Q: What does r²SCAN+rVV10 give for Fr2Li3At5 [C2/m]?
A: The average Bader charge of Fr is 0.80 e, the average Bader charge of Li is 0.90 e and the average Bader charge of At is -0.86 e.

Task: estimate the r2SCAN result for La2MgZrO6 [R-3].
Answer: ΔH_f -3.58 eV/atom

Q: What does r2SCAN give for ScRh2Ga3 [Cmcm, No. 63]?
A: The PDOS(E_F) of scandium 3d orbitals per eV per atom of Sc is 0.53, the PDOS(E_F) of rhodium 4d orbitals per eV per atom of Rh is 0.37, the PDOS(E_F) of gallium 4s orbitals per eV per atom of Ga is 0.036 and the PDOS(E_F) of gallium 4p orbitals per eV per atom of Ga is 0.23.

Q: What does r²SCAN+rVV10 give for C10H6Br2Cl2CuI2N2 [C2/c]?
A: The d_NN(Cu–Cl) is 2.26 Å.